Simulation summary

Calculations on Pt incorporated on the Ni sublattice (Pt<sub>Ni</sub>) in rhombohedral Cu<sub>3</sub>Ni<sub>2</sub> (#166) (7.14% Pt) with DFT (PBEsol) (remark: doubtful) yield a total spin magnetic moment of the cell of 0.000 μ_B and a largest local spin magnetic moment μ<sub>spin</sub> of 0.000 μ_B.
Calculations on orthorhombic Sc<sub>3</sub>InAlN<sub>5</sub> (#44) with optB88-vdW (remark: doubtful) yield an electron effective mass of 0.41 m_e.
Calculations on orthorhombic Si<sub>3</sub>CGe<sub>2</sub> (100) (#44) (7.2 Å film) with PET-MAD-S 1.6 (machine-learned potential) yield a surface formation energy of 1.20 J/m^2.
In the lab, bulk KF (rocksalt, Fm-3m) shows a band gap of 10.7 eV. Calculations on the (001) surface of KF (Fm-3m) (15.9 Å film) with DFT (PBEsol) yield a theoretical band gap E<sub>g</sub> of 5.37 eV.
With DFT (PBEsol), we obtain for cubic CdAu<sub>2</sub>Ca (110) (#225) (7.3 Å film) a surface formation energy of 0.73 J/m^2.
With DFT (PBEsol), we obtain for a neutral missing Ga atom (v<sub>Ga</sub>) (6-fold site) in triclinic Ga<sub>4</sub>Ru<sub>3</sub> (#2) (35-atom cell, Ga-rich) an E<sub>f</sub> of 2.14 eV.
Calculations on the neutral Se self-interstitial (Se<sub>i</sub>) in tetragonal Ti<sub>5</sub>Se<sub>4</sub> (#87) (27-atom cell, Ti-rich) with PET-OMAD-S (machine-learned potential) yield an E<sub>f</sub> of 5.10 eV.
With PBE+D3(BJ), we obtain for a 2D sheet of monoclinic SnVSe<sub>4</sub> (#10) (1 layer) an energy of cleavage of 0.47 J/m^2.